DFT results

Task: estimate the r2SCAN+rVV10 result for the reaction Si-H* + SiH2(NEt2)2 → Si-NEt2* + SiH3(NEt2) (ligand's swap with surface hydrogen) on H-terminated Si(100)-(2×1) with one H per dimer atom (1.18 nm² cell) (remark: crowded by its periodic images).
Answer: saddle-point distance R(Si···N) of the bond formed in the reaction 1.89 Å, saddle-point distance R(Si···H) of the bond formed in the reaction 1.63 Å, TS bond length of the scissile Si-H bond 2.05 Å and TS bond length of the scissile Si-N bond 1.94 Å